orthorhombic Al3PAs2(010) slab (space group Imm2, No. 44), 12.0 Å thin film; GGA-PBE; mean distance to the nearest neighbour 2.408 Å; distance between the film's outermost nuclei 10.45 Å; shortest distance between two atoms 2.354 Å
rhombohedral MgScGaO4 (magnesium scandium gallium oxide) (space group R3m, No. 160), (11-20) slab, 8.2 Å thin film; GGA-PBEsol; ionization energy 5.70 eV
cubic intermetallic RuRhAgAl(110) slab (space group F-43m, No. 216), 4.4 Å thin film; GGA-PBE; work function 4.68 eV
orthorhombic IrNiSi2 (iridium nickel silicide) (space group Pmm2, No. 25), (110) slab, 6.7 Å thin film; DFT-LDA (remark: doubtful: it includes the strain energy of another functional's geometry); surface energy 1.66 J/m2
triclinic ZnCd5W2N8 (zinc cadmium tungsten nitride) (space group P1, No. 1); DFT-LDA; mean electron effective mass 0.78 m_e
orthorhombic SnGeF4 (space group C222_1, No. 20); HSE; calculated band gap 4.68 eV
monoclinic Sr2MgB2O6(100) slab (space group C2/m, No. 12), 12.0 Å thin film; GGA-PBE; ionization energy 4.40 eV
tetragonal In5P3As2(100) slab (space group I-4m2, No. 119), 6.3 Å thin film; GGA-PBEsol; ionization energy 5.05 eV
rhombohedral MgAu2TiGe2 (magnesium gold titanium germanide) (space group R3m, No. 160), (11-20) slab, 6.4 Å thin film; GGA-PBEsol; ionization energy 4.48 eV
rhombohedral lithium hydride (space group R-3m, No. 166), Va_H^0 center, -2.4% biaxial (111) strain, 54-atom supercell, H-rich conditions; PBE+D3(BJ) (remark: doubtful: it includes the strain energy of another functional's geometry); formation energy 1.55 eV
MoP (space group P-6m2), (11-20) surface, 4.8 Å film; revPBE; work function 4.73 eV
theta-aluminum oxide(001) slab, 16.4 Å thin film; GGA-PBEsol; mean distance to the nearest neighbour 1.781 Å; distance between the film's outermost nuclei 15.42 Å; shortest distance between two atoms 1.715 Å
orthorhombic iron diantimonide(110) slab (space group Pnnm, No. 58), 8.6 Å thin film; GGA-PBEsol (remark: doubtful); surface energy 1.25 J/m2
triclinic YInZn2Si2N6 (space group P1, No. 1); GGA-PBE (remark: doubtful); hole mass (harmonic mean over directions) 1.423 m_e
trigonal Bi5SbSeTe5 (space group P3m1, No. 156), Va_Te^0 center (site 1 of 5), relative to the pure elements, supercell of 36 atoms; MACE-MPA-0+D3(BJ) (machine-learned potential); formation energy 1.58 eV
rhombohedral cadmium(II) chloride (space group R-3m, No. 166), freestanding sheet, 1 monolayer; MACE-MPA-0+D3(BJ) (machine-learned potential); formation energy -1.24 eV/atom
monoclinic SiGe2C2 (space group Cm, No. 8); GGA-PBEsol; density of states within about 0.4 eV of the Fermi level 0.125 states/eV per atom
hexagonal ZrMoS4 (zirconium molybdenum sulfide) (space group P-6m2, No. 187), Br_S center (next to 3 Mo), 1 out of 16; r²SCAN+D3(BJ) (remark: doubtful); density of states within about 0.4 eV of the Fermi level 0.237 states/eV per atom
hexagonal NaBeAs (sodium beryllium arsenide) (space group P6_3/mmc, No. 194), (11-20) slab, 7.6 Å thin film; SCAN; electron affinity 2.72 eV
monoclinic Bi3SbSe2Te4 (space group Cm, No. 8); GGA-PBEsol; formation energy -0.23 eV/atom
rhombohedral In2TeSe (space group R3m, No. 160), freestanding sheet, layer count 3; rev-vdW-DF2 (remark: doubtful); electron affinity 4.65 eV
monoclinic Ba2SrTi3O9 (barium strontium titanium oxide) (space group Pm, No. 6); HSE; calculated widest gap near the Fermi level 3.640 eV; calculated gap between filled and empty levels 3.640 eV
gallium(II) sulfide, freestanding sheet; PBE0@PBE; ionization energy 7.09 eV
hexagonal intermetallic AuAg3 (space group P6_3/mmc, No. 194); MACE-MPA-0 (machine-learned potential); formation energy -0.04 eV/atom